Computed values

RPBE on rescaled r2SCAN geometries predicts that a freestanding [111]-oriented nanowire, 0.45 nm in diameter, of RhSi (P2₁3) (10 atoms/cell, cell formula Rh₅Si₅) (remark: partly reconstructed from the ideal cut) has a density of states at the Fermi level of 0.522 states/(eV atom). RPBE predicts that NiSi (Pnma) (MnP-type structure, axes b < a < c, in tension along [110], other stresses relaxed) (remark: not checked against measurements; not well converged with the k-mesh, so an early peak may not be real) has an engineering tensile strain at the peak stress of 15 %.